First-principles data

| compound | space group | case | functional | remark | result | experiment |
|---|---|---|---|---|---|---|
| ordered In0.5Al0.5N | P3m1, No. 156 | - | GW (G0W0 from PBE) | - | calculated VBM–CBM gap 1.90 eV | In0.5Al0.5N (alloy, wurtzite, P63mc): optical gap 2.56 eV (film, sputtered on sapphire, degenerate n-type 10^20-10^21 cm-3, Burstein-Moss shifted) |
| MoReS4 | P-6m2, No. 187 | at p = 0.5 GPa | PBE+D3(BJ) | - | ΔV/V_0 -0.963 % | - |
| orthorhombic B4Fe | - | - | PBE | - | D(E) averaged from about 0.2 eV below to about 0.2 eV above E_F 0.345 states/eV per atom | - |
| Li3Mn3SbO8 | C2/m | +3.6% biaxial strain in the (001) plane, other dimensions held | PBEsol | - | net magnetization 0.20 Bohr magnetons per atom | - |
| wurtzite SeZn | - | - | r2SCAN | - | incompressibility 65 GPa | SeZn (F-43m): bulk modulus 64.57 GPa |
| Pb2CGe | P3m1 | - | PBEsol | - | formation enthalpy 1.02 eV per atom | - |
| PbS2Se2W | P2/m, No. 10 | uniaxial [001] strain of +1.6% | r²SCAN+rVV10 | - | calculated VBM–CBM gap 0.00 eV | - |
| Pt2SSe2Te | P3m1, No. 156 | - | PBE+D3(BJ) | - | formation enthalpy 0.01 eV per atom | - |
| B2 NiZn | - | -3.6% axial strain along [001] at fixed cross-section | r2SCAN | - | D(E) averaged from about 0.2 eV below to about 0.2 eV above E_F 0.494 states/eV per atom; avg. Fermi velocity v_F 5.323 10⁵ m/s; uniaxial stress (tension positive) -6.666 GPa | - |
| CuPbZr | P63/mmc, No. 194 | cell parameters taken from GdCuPb | PBE | doubtful | D(E) averaged from about 0.2 eV below to about 0.2 eV above E_F 0.654 states/eV per atom | - |
| O8Si3Ti | P-4m2, No. 115 | uniaxial [001] strain of -1% | PBEsol+D3(BJ)-ATM | - | directional harmonic mean hole mass ⟨1/m_h*⟩⁻¹ 1.523 m₀ | - |
| FeZn | Pm-3m, No. 221 | - | optB88-vdW | - | net magnetization 1.01 Bohr magnetons per atom | - |